[MACE-MPA-0 (machine-learned potential)] TaSi5C6 (Pm, no. 6): GH = 107.0 GPa, modulus of elasticity (Hill average) = 270.9 GPa
[LDA] ordered GaTe0.25Se0.75 (P-3m1, no. 164), P-3m1 order with 0% unlike pairs: mean atomic volume = 24.8 Å^3/atom